Calculated properties

crystal; space group; system; theory; result
Ta8AlGaGe2; P422; +2.4% biaxial strain in the (001) plane; DFT-HSE06; "density of states within about 0.4 eV of the Fermi level 0.445 states/eV per atom; energy relative to the unstrained cell 24.04 meV/atom; mean in-plane stress, positive in tension 9.208 GPa"
Sc₆CuAuIn₄ intermetallic; I4/mmm; +3% biaxial strain in the (001) plane, other dimensions held; DFT-HSE06; "density of states within about 0.4 eV of the Fermi level 0.484 states/eV per atom; energy relative to the unstrained cell 19.15 meV/atom; mean in-plane stress, positive in tension 4.562 GPa"
ReMo₃S₄Se₂Te₂; P3m1; -; TASK; density of states within about 0.4 eV of the Fermi level 0.266 states/eV per atom
1T-TiS₂; P3̄m1; -; rVV10; density of states within about 0.4 eV of the Fermi level 0.247 states/eV per atom
Ta₅NbN₆ (tantalum niobium nitride); Imm2; -; vdW-DF3-opt2; density of states within about 0.4 eV of the Fermi level 0.130 states/eV per atom
La₃Te₂O; C2/m; -; BEEF-vdW; density of states within about 0.4 eV of the Fermi level 0.599 states/eV per atom
Hf₃Zr₃C (hafnium zirconium carbide); P1; -; AM05; density of states within about 0.4 eV of the Fermi level 0.940 states/eV per atom
PdPtAgGa intermetallic; I4/mmm; -; DFT (LDA); density of states within about 0.4 eV of the Fermi level 0.277 states/eV per atom